Computed values

With PET-OMat-S (machine-learned potential), we obtain for magnesium lead selenide (MgPb₂Se₃) [P-3m1, trigonal] (+2.4% biaxial strain in the (0001) plane, other dimensions held) a strain-induced change in total energy of 9.697 meV atom⁻¹ and an average of the two in-plane principal stresses (tension taken as positive) of 2.296 GPa.

With DFT (r2SCAN), we obtain for LiSnGaF6 [P312] a calculated E_gap of 4.34 eV.